Calculated properties

At the HSE level, the (O_{C}–S_{C}) defect complex in 4H-silicon carbide (4H polytype, charge +1, spin 1/2, on the hexagonal site of C and the hexagonal site of C, about C1 symmetry, nucleus: C with 4 Si at 1.88 to 1.89 Å, 4.73 Å from the atom with the most spin) (remark: probably depends on the cell's size; sensitive to the k-mesh; rough, as it's sensitive to the k-mesh) shows a ¹³C isotropic hyperfine parameter a_iso of 36.6 MHz and an axial component b of the carbon-13 hyperfine tensor (A∥ = a + 2b) of 0.33 MHz.